We ran r2SCAN on PtAu4Ag (Cmmm) and found that its a-axis lattice constant is 4.168 Å, its b lattice parameter is 11.95 Å and its c-axis length is 4.108 Å.